DFT results

Q: What does DFT (r2SCAN) give for bcc Mo symmetric tilt Σ9 (221)/[1-10] GB with Y solute (1 solute atom per 0.89 nm²) (remark: only its sign was checked against measurements)?
A: The free-surface minus interface segregation energy per solute atom (Rice-Wang, negative = embrittling), with the most stable site on either fracture surface is -1.02 eV and the change in work of separation per unit area (solute at its most stable site on either fracture surface) is -0.18 J m-2.